Calculated properties

| formula | system | functional | remark | result |
|---|---|---|---|---|
| H–Mo pair (neutral atoms, isolated) | lowest electronic state found, classical scattering by the repulsive part of the potential, H striking Mo at rest, by laboratory energy | scalar-relativistic r2SCAN | not checked against measurements | nuclear stopping cross section (at 101 eV) 2.27 eV Å²; nuclear stopping cross section (at 303 eV) 3.20 eV Å²; nuclear stopping cross section (at 1011 eV) 3.59 eV Å²; nuclear stopping cross section (at 3032 eV) 3.39 eV Å² |
| an isolated pair of neutral Xe and Hf atoms | lowest electronic state found, classical scattering by the repulsive part of the potential, Xe striking Hf at rest, by laboratory energy | scalar-relativistic r2SCAN | not checked against measurements | nuclear stopping cross section (at 174 eV) 509 eV Å²; nuclear stopping cross section (at 521 eV) 956 eV Å²; nuclear stopping cross section (at 1736 eV) 1790 eV Å²; nuclear stopping cross section (at 5207 eV) 3010 eV Å² |
| Zn–Kr pair (neutral atoms, isolated) | lowest electronic state found, classical scattering by the repulsive part of the potential, Kr striking Zn at rest, by laboratory energy | scalar-relativistic r2SCAN | not checked against measurements | nuclear stopping cross section (at 228 eV) 446 eV Å²; nuclear stopping cross section (at 685 eV) 820 eV Å²; nuclear stopping cross section (at 2282 eV) 1540 eV Å²; nuclear stopping cross section (at 6845 eV) 2380 eV Å² |
| an isolated pair of neutral W and Tl atoms | lowest electronic state found, classical scattering by the repulsive part of the potential, W striking Tl at rest, by laboratory energy | scalar-relativistic r2SCAN | not checked against measurements | nuclear stopping cross section (at 190 eV) 560 eV Å²; nuclear stopping cross section (at 570 eV) 1090 eV Å²; nuclear stopping cross section (at 1900 eV) 2160 eV Å²; nuclear stopping cross section (at 5699 eV) 3780 eV Å² |
| Sb–Ba pair (neutral atoms, isolated) | lowest electronic state found, classical scattering by the repulsive part of the potential, Sb striking Ba at rest, by laboratory energy | scalar-relativistic r2SCAN | not checked against measurements | nuclear stopping cross section (at 189 eV) 595 eV Å²; nuclear stopping cross section (at 566 eV) 1100 eV Å²; nuclear stopping cross section (at 1887 eV) 2020 eV Å²; nuclear stopping cross section (at 5660 eV) 3220 eV Å² |
| Re–Pb pair (neutral atoms, isolated) | lowest electronic state found, classical scattering by the repulsive part of the potential, Re striking Pb at rest, by laboratory energy | scalar-relativistic r2SCAN | not checked against measurements | nuclear stopping cross section (at 190 eV) 572 eV Å²; nuclear stopping cross section (at 570 eV) 1120 eV Å²; nuclear stopping cross section (at 1899 eV) 2200 eV Å²; nuclear stopping cross section (at 5696 eV) 3840 eV Å² |
| O–F pair (neutral atoms, isolated) | lowest electronic state found, classical scattering by the repulsive part of the potential, O striking F at rest, by laboratory energy | scalar-relativistic r2SCAN | not checked against measurements; the basis may hold a barely bound electron too tightly | nuclear stopping cross section (at 184 eV) 121 eV Å²; nuclear stopping cross section (at 553 eV) 205 eV Å²; nuclear stopping cross section (at 1842 eV) 296 eV Å²; nuclear stopping cross section (at 5526 eV) 312 eV Å² |
| Cu–Mo pair (neutral atoms, isolated) | lowest electronic state found, classical scattering by the repulsive part of the potential, Mo striking Cu at rest, by laboratory energy | scalar-relativistic r2SCAN | not checked against measurements | nuclear stopping cross section (at 251 eV) 469 eV Å²; nuclear stopping cross section (at 753 eV) 886 eV Å²; nuclear stopping cross section (at 2510 eV) 1670 eV Å²; nuclear stopping cross section (at 7530 eV) 2710 eV Å² |
| Ne–Ni pair (neutral atoms, isolated) | lowest electronic state found, classical scattering by the repulsive part of the potential, Ni striking Ne at rest, by laboratory energy | scalar-relativistic r2SCAN | not checked against measurements | nuclear stopping cross section (at 391 eV) 371 eV Å²; nuclear stopping cross section (at 1173 eV) 634 eV Å²; nuclear stopping cross section (at 3909 eV) 1010 eV Å²; nuclear stopping cross section (at 11726 eV) 1410 eV Å² |
| C–Ba pair (neutral atoms, isolated) | lowest electronic state found, classical scattering by the repulsive part of the potential, C striking Ba at rest, by laboratory energy | scalar-relativistic r2SCAN | not checked against measurements | nuclear stopping cross section (at 109 eV) 48.4 eV Å²; nuclear stopping cross section (at 326 eV) 83.2 eV Å²; nuclear stopping cross section (at 1087 eV) 130 eV Å²; nuclear stopping cross section (at 3262 eV) 170 eV Å² |
| B–Sb pair (neutral atoms, isolated) | lowest electronic state found, classical scattering by the repulsive part of the potential, Sb striking B at rest, by laboratory energy | scalar-relativistic r2SCAN | not checked against measurements | nuclear stopping cross section (at 1226 eV) 489 eV Å²; nuclear stopping cross section (at 3679 eV) 820 eV Å²; nuclear stopping cross section (at 12264 eV) 1280 eV Å²; nuclear stopping cross section (at 36791 eV) 1620 eV Å² |
| V–W pair (neutral atoms, isolated) | lowest electronic state found, classical scattering by the repulsive part of the potential, V striking W at rest, by laboratory energy | scalar-relativistic r2SCAN | not checked against measurements | nuclear stopping cross section (at 128 eV) 166 eV Å²; nuclear stopping cross section (at 383 eV) 332 eV Å²; nuclear stopping cross section (at 1277 eV) 648 eV Å²; nuclear stopping cross section (at 3831 eV) 1060 eV Å² |
| Fe–Tc pair (neutral atoms, isolated) | lowest electronic state found, classical scattering by the repulsive part of the potential, Tc striking Fe at rest, by laboratory energy | scalar-relativistic r2SCAN | not checked against measurements | nuclear stopping cross section (at 275 eV) 452 eV Å²; nuclear stopping cross section (at 826 eV) 892 eV Å²; nuclear stopping cross section (at 2753 eV) 1730 eV Å²; nuclear stopping cross section (at 8260 eV) 2760 eV Å² |
| Te–Xe pair (neutral atoms, isolated) | lowest electronic state found, classical scattering by the repulsive part of the potential, Te striking Xe at rest, by laboratory energy | scalar-relativistic r2SCAN | not checked against measurements | nuclear stopping cross section (at 197 eV) 625 eV Å²; nuclear stopping cross section (at 592 eV) 1160 eV Å²; nuclear stopping cross section (at 1972 eV) 2150 eV Å²; nuclear stopping cross section (at 5916 eV) 3400 eV Å² |
| Ar–W pair (neutral atoms, isolated) | lowest electronic state found, classical scattering by the repulsive part of the potential, W striking Ar at rest, by laboratory energy | scalar-relativistic r2SCAN | not checked against measurements | nuclear stopping cross section (at 560 eV) 705 eV Å²; nuclear stopping cross section (at 1681 eV) 1290 eV Å²; nuclear stopping cross section (at 5602 eV) 2310 eV Å²; nuclear stopping cross section (at 16806 eV) 3580 eV Å² |
| Ne–I pair (neutral atoms, isolated) | lowest electronic state found, classical scattering by the repulsive part of the potential, I striking Ne at rest, by laboratory energy | scalar-relativistic r2SCAN | not checked against measurements | nuclear stopping cross section (at 729 eV) 603 eV Å²; nuclear stopping cross section (at 2187 eV) 1100 eV Å²; nuclear stopping cross section (at 7289 eV) 1800 eV Å²; nuclear stopping cross section (at 21866 eV) 2530 eV Å² |
| N–K pair (neutral atoms, isolated) | lowest electronic state found, classical scattering by the repulsive part of the potential, N striking K at rest, by laboratory energy | scalar-relativistic r2SCAN | not checked against measurements | nuclear stopping cross section (at 136 eV) 107 eV Å²; nuclear stopping cross section (at 407 eV) 186 eV Å²; nuclear stopping cross section (at 1358 eV) 263 eV Å²; nuclear stopping cross section (at 4075 eV) 310 eV Å² |
| an isolated pair of neutral Co and Au atoms | lowest electronic state found, classical scattering by the repulsive part of the potential, Co striking Au at rest, by laboratory energy | scalar-relativistic r2SCAN | not checked against measurements | nuclear stopping cross section (at 130 eV) 202 eV Å²; nuclear stopping cross section (at 390 eV) 389 eV Å²; nuclear stopping cross section (at 1299 eV) 742 eV Å²; nuclear stopping cross section (at 3898 eV) 1250 eV Å² |
| Sc–Te pair (neutral atoms, isolated) | lowest electronic state found, classical scattering by the repulsive part of the potential, Te striking Sc at rest, by laboratory energy | scalar-relativistic r2SCAN | not checked against measurements | nuclear stopping cross section (at 384 eV) 715 eV Å²; nuclear stopping cross section (at 1152 eV) 1280 eV Å²; nuclear stopping cross section (at 3838 eV) 2160 eV Å²; nuclear stopping cross section (at 11515 eV) 3270 eV Å² |
| He–Rb pair (neutral atoms, isolated) | lowest electronic state found, classical scattering by the repulsive part of the potential, He striking Rb at rest, by laboratory energy | scalar-relativistic r2SCAN | not checked against measurements | nuclear stopping cross section (at 105 eV) 15.1 eV Å²; nuclear stopping cross section (at 314 eV) 21.3 eV Å²; nuclear stopping cross section (at 1047 eV) 25.8 eV Å²; nuclear stopping cross section (at 3140 eV) 26.8 eV Å² |
| an isolated pair of neutral Cl and K atoms | lowest electronic state found, classical scattering by the repulsive part of the potential, Cl striking K at rest, by laboratory energy | scalar-relativistic r2SCAN | not checked against measurements | nuclear stopping cross section (at 191 eV) 335 eV Å²; nuclear stopping cross section (at 572 eV) 574 eV Å²; nuclear stopping cross section (at 1907 eV) 840 eV Å²; nuclear stopping cross section (at 5720 eV) 1090 eV Å² |
| an isolated pair of neutral Ti and Rh atoms | lowest electronic state found, classical scattering by the repulsive part of the potential, Ti striking Rh at rest, by laboratory energy | scalar-relativistic r2SCAN | not checked against measurements | nuclear stopping cross section (at 147 eV) 230 eV Å²; nuclear stopping cross section (at 440 eV) 450 eV Å²; nuclear stopping cross section (at 1465 eV) 856 eV Å²; nuclear stopping cross section (at 4395 eV) 1320 eV Å² |
| Al–As pair (neutral atoms, isolated) | lowest electronic state found, classical scattering by the repulsive part of the potential, As striking Al at rest, by laboratory energy | scalar-relativistic r2SCAN | not checked against measurements | nuclear stopping cross section (at 378 eV) 464 eV Å²; nuclear stopping cross section (at 1133 eV) 807 eV Å²; nuclear stopping cross section (at 3777 eV) 1360 eV Å²; nuclear stopping cross section (at 11330 eV) 1880 eV Å² |
| P–Hg pair (neutral atoms, isolated) | lowest electronic state found, classical scattering by the repulsive part of the potential, P striking Hg at rest, by laboratory energy | scalar-relativistic r2SCAN | not checked against measurements | nuclear stopping cross section (at 115 eV) 111 eV Å²; nuclear stopping cross section (at 346 eV) 209 eV Å²; nuclear stopping cross section (at 1154 eV) 374 eV Å²; nuclear stopping cross section (at 3463 eV) 567 eV Å² |